DFT results

compound	symmetry	functional	incompressibility [GPa]
WRh4Pt4	I4/mmm	MACE-MPA-0 (machine-learned potential)	264
Al<sub>5</sub>Ir<sub>6</sub>Zr	No. 65	MACE-MPA-0 (machine-learned potential)	249
Ga<sub>2</sub>STe<sub>2</sub>	No. 8	PBEsol	27
O<sub>9</sub>Pb<sub>3</sub>SnZr<sub>2</sub>	No. 8	MACE-MPA-0 (machine-learned potential)	114